According to B3LYP-D4/C-PCM, the third transition state in the aqueous cleavage of the Si-O bond of SiF3-OSi(CH3)3 (a cluster model of a silylated oxide or low-k film) by water (3 further explicit waters, in pure water, associative path; at this point: H transfer) has a Si-O distance (bond to the leaving group) of 1.777 Å and a magnitude of the imaginary frequency of 529 cm-1. At the B3LYP-D4/C-PCM level, the second intermediate in Si–O bond cleavage of Si(OH)3-OSiH3 (SiO2 cluster model) by HF in water (3 further explicit waters, etchant at 1 mol/L, associative path; at this point: adduct) shows a Si-O distance (bond to the leaving group) of 1.880 Å, a Si-F distance (new bond) of 1.701 Å and an angle between the new bond and the bond to the leaving group of 178 degrees. According to B3LYP-D4/C-PCM, the second TS in the Si-O bond-breaking reaction of the SiO2 model cluster Si(OSiH3)(OH)2-OSiH3 with H2F3⁻(aq) (3 further explicit waters, etchant at 1 mol/L, associative path; at this point: Si-O breaks and 2 H transfers) has a Si-O distance (bond to the leaving group) of 1.909 Å and a magnitude of the imaginary frequency of 69 cm-1. At the B3LYP-D4/C-PCM level, the second transition state in the aqueous cleavage of the Si-O bond of Si(NH2)2(OH)-OSiH3 (a cluster model of silicon oxynitride) by H3PO4 (3 further explicit waters, etchant at 1 mol/L, associative path; at this point: 2 H transfers) shows a Si-O distance (bond to the leaving group) of 1.662 Å and a magnitude of the imaginary frequency of 571 cm-1. According to B3LYP-D4/C-PCM, the second transition state in the aqueous cleavage of the Si-O bond of Si(OH)-O at a corner of the cage Si4O6, whose other corners bear H (a cluster model of SiO2) by water (3 further explicit waters, in pure water, associative path; at this point: H transfer) has a Si-O distance (bond to the leaving group) of 1.787 Å and a magnitude of the imaginary frequency of 418 cm-1. At the B3LYP-D4/C-PCM level, the third transition state in the aqueous cleavage of the Si-O bond of Si(OH)3-OSi(OH)3 (a cluster model of SiO2) by acetic acid (3 further explicit waters, etchant at 1 mol/L, associative path; at this point: Si-O breaks) shows a Si-O distance (bond to the leaving group) of 2.264 Å and a magnitude of the imaginary frequency of 127 cm-1. According to B3LYP-D4/C-PCM, the first transition state in the aqueous cleavage of the Si-O bond of Si(OH)3-OHf(OH)3 (a cluster model of a silicate of Hf) by OH⁻ (3 further explicit waters, etchant at 1 mol/L, associative path; at this point: Si-O forms) has a Si-O distance (bond to the leaving group) of 1.680 Å, a magnitude of the imaginary frequency of 183 cm-1, a Si-O distance (forming bond) of 2.284 Å and an angle between the forming bond and the bond to the leaving group of 81 degrees. At the B3LYP-D4/C-PCM level, the second transition state in the aqueous cleavage of the Si-O bond of Si(C3H7)(OH)2-OSiH3 (a cluster model of a low-k film or a silane's monolayer) by acid hydrolysis with H3O⁺ (3 further explicit waters, etchant at 1 mol/L, associative path; at this point: Si-O breaks and H transfer) shows a Si-O distance (bond to the leaving group) of 2.109 Å and a magnitude of the imaginary frequency of 450 cm-1. At the B3LYP-D4/C-PCM level, the intermediate in the aqueous cleavage of the Si-O bond of SiF-O at a corner of the cage Si4O6, whose other corners bear H (a cluster model of SiO2) by HF with H3O⁺ (3 further explicit waters, etchant at 1 mol/L, its parts already together, associative path; at this point: adduct) shows a Si-O distance (bond to the leaving group) of 1.836 Å. At the B3LYP-D4/C-PCM level, the second transition state in the aqueous cleavage of the Si-O bond of Si(OH)3-OHf(OH)3 (a cluster model of a silicate of Hf) by water (3 further explicit waters, in pure water, associative path; at this point: Si-O breaks) shows a Si-O distance (bond to the leaving group) of 2.256 Å and a magnitude of the imaginary frequency of 175 cm-1. According to B3LYP-D4/C-PCM, TS1 for Si–O cleavage by NH3 in the SiO2 cluster model Si(OH)F2-OSiH3 in aqueous solution (3 further explicit waters, etchant at 1 mol/L, associative path; at this point: Si-N forms) has a Si-O distance (bond to the leaving group) of 1.607 Å, a magnitude of the imaginary frequency of 64 cm-1, a Si-N distance (forming bond) of 2.702 Å and an angle between the forming bond and the bond to the leaving group of 82 degrees. According to B3LYP-D4/C-PCM, the second transition state in the aqueous cleavage of the Si-O bond of Si(OSiH3)3-OH (a cluster model of SiO2) by HF with HCl (3 further explicit waters, etchant at 1 mol/L, its parts already together, associative path; at this point: H transfer) has a Si-O distance (bond to the leaving group) of 1.690 Å and a magnitude of the imaginary frequency of 490 cm-1. According to B3LYP-D4/C-PCM, the second transition state in the aqueous cleavage of the Si-O bond of SiH2(OSiH3)-OSiH3 (a cluster model of hydrogen silsesquioxane) by HF (3 further explicit waters, etchant at 1 mol/L, associative path; at this point: Si-O breaks and 2 H transfers) has a Si-O distance (bond to the leaving group) of 1.816 Å and a magnitude of the imaginary frequency of 480 cm-1. At the ωB97X-D3(BJ) level, the product complex of the gas-phase reaction Si(OCH3)3(CH2CH2CH3) + Si(OH)3(Si(OH)3) → Si(OCH3)2(Si(OH)3)(CH2CH2CH3) + Si(OH)3(OCH3) (singlet; second reactant: a molecular model of an oxygen vacancy, which is an Si-Si bond; surface modeled: silica) shows a Si-O distance (bond that the reaction forms) of 1.64 Å and a Si-O Mayer bond order (bond that the reaction forms) of 1.08. At the ωB97X-D3(BJ) level, the gas-phase TS connecting the reactants SiCl3(CH2CH2CH3) and HOSiH2OSiH2OH with the products SiCl2(CH2CH2CH3)(OSiH2OSiH2OH) and HCl (singlet path; path: proton relay through the neighboring OH; second reactant: a molecular model of a pair of neighbouring silanols; surface modeled: silica) shows a Si-O distance (forming bond) of 1.71 Å, a Si-O Mayer bond order (forming bond) of 0.91, a H-Cl distance (forming bond) of 1.94 Å, a H-Cl Mayer bond order (forming bond) of 0.24, a H-O distance (forming bond) of 1.14 Å and a H-O Mayer bond order (forming bond) of 0.63. According to B3LYP-D4/C-PCM, the third transition state in the aqueous cleavage of the Si-O bond of Si(OH)3-OH by HF with HCl (3 further explicit waters, etchant at 1 mol/L, its parts already together, associative path; at this point: Si-O breaks) has a Si-O distance (bond to the leaving group) of 2.220 Å and a magnitude of the imaginary frequency of 133 cm-1.